Computed values

According to DFT (r2SCAN), Ac<sub>2</sub>RuZn (#225) has a formation energy of -0.09 eV per atom.
At the r2SCAN+rVV10 level, LiSnP (#166) shows a formation energy of -0.41 eV per atom.
At the r2SCAN+rVV10 level, Lu<sub>2</sub>ZrSe<sub>4</sub> (#65) shows a formation energy of -1.86 eV per atom.
According to DFT (r2SCAN), LiCdTaS4 (I-4) has a formation energy of -1.05 eV per atom.
At the r2SCAN+rVV10 level, Bi2InSe4I (R3m) shows a formation energy of -0.50 eV per atom.
At the r2SCAN+rVV10 level, sinhalite (MgAlBO<sub>4</sub>) shows a formation energy of -3.08 eV per atom.
At the DFT (r2SCAN) level, RhIrAl<sub>2</sub> (#123) shows a formation energy of -1.10 eV per atom.
According to r2SCAN+rVV10, Ag2HgSiSe4 (Pc) has a formation energy of -0.30 eV per atom.
At the rev-vdW-DF2 level, hexagonal yttrium oxysulfide shows a formation energy of -3.39 eV per atom.
At the r2SCAN+D4 level, ArTiH<sub>2</sub>Se<sub>4</sub> (#31) shows a formation energy of -0.46 eV per atom.
According to DFT (r2SCAN), Pb<sub>4</sub>ZnTe<sub>5</sub> (#156) has a formation energy of -0.48 eV per atom.
According to r2SCAN+rVV10, Na2SrHgSb2 (Pmn21) has a formation energy of -0.68 eV per atom.
According to r2SCAN+rVV10, HgNbO<sub>3</sub> (#147) has a formation energy of -2.10 eV per atom.
According to r2SCAN+rVV10, Rb<sub>3</sub>TaO<sub>4</sub> (#31) has a formation energy of -2.42 eV per atom.
According to DFT (r2SCAN), Li2AlB4 (R-3m) has a formation energy of -0.19 eV per atom.
According to r2SCAN+rVV10, KCd4As3 (P4/mmm) has a formation energy of -0.31 eV per atom.
According to hybrid DFT (HSE06), double perovskite barium zinc tungstate has a formation energy of -2.50 eV per atom.
At the HSE06+D3 level, alpha-TiNBr (Pmmn) shows a formation energy of -1.53 eV per atom.
According to r2SCAN+rVV10, Tl<sub>4</sub>V<sub>2</sub>O<sub>7</sub> (thallium pyrovanadate) (#186) has a formation energy of -1.80 eV per atom.
Experiment gives Zn2P2O7 (C2/c) a formation enthalpy of -600 kcal/mol (single crystal, 298.15 K). According to DFT (r2SCAN), beta-Zn2P2O7 (C2/m) has a formation energy of -2.18 eV per atom.
At the r2SCAN+rVV10 level, AlPS<sub>4</sub> (aluminum thiophosphate) (#23) shows a formation energy of -0.68 eV per atom.
According to DFT (PBEsol), K2MgPd2 (P4/nmm) has a formation energy of -0.18 eV per atom.
At the DFT (r2SCAN) level, Sc<sub>2</sub>ZrNbN<sub>4</sub> (#123) shows a formation energy of -1.90 eV per atom.
At the DFT (r2SCAN) level, PtGe<sub>2</sub> (platinum digermanide) (#205) shows a formation energy of -0.23 eV per atom.
At the DFT (r2SCAN) level, ScO (scandium monoxide) (#221) shows a formation energy of -2.77 eV per atom.
At the r2SCAN+D4 level, CuHgSeCl (#55) shows a formation energy of -0.47 eV per atom.
According to DFT (r2SCAN), K3TmU3O12 (R-3m) has a formation energy of -3.17 eV per atom.
According to DFT (r2SCAN), omeiite (OsAs<sub>2</sub>) has a formation energy of -0.28 eV per atom.
At the r2SCAN+rVV10 level, Tl2FeGaSe4 (I-42m) shows a formation energy of -0.52 eV per atom.
At the hybrid DFT (HSE06) level, BeGeN<sub>2</sub> (#65) shows a formation energy of -0.64 eV per atom.
Experimentally, SbF3 (orthorhombic, Ama2) has a formation enthalpy of -915.5 kJ/mol (298 K). At the rev-vdW-DF2 level, SbF<sub>3</sub> (antimony trifluoride) (#62) shows a formation energy of -2.38 eV per atom.
According to r2SCAN+rVV10, Sn(OH)Cl (tin(II) hydroxychloride) (#12) has a formation energy of -1.22 eV per atom.